| formula | system | functional | ¹³C Fermi contact term a [MHz] | axial component b of the carbon-13 hyperfine tensor (A∥ = a + 2b) [MHz] | Voronoi spin population of the atom [electrons] |
|---|---|---|---|---|---|
| 4H-SiC | Mg–Mg defect pair (Mg_Si–Mg_Si), 4H polytype, charge -1, spin 3/2, on the hexagonal site of Si and the quasi-cubic site of Si, about C1 symmetry, nucleus: C with 2 Si at 1.80 Å and 2 Mg at 2.07 to 2.09 Å, with the most spin | DD-PBE0 on HSE06 geometries | 13.8 | 16.8 | 0.618 |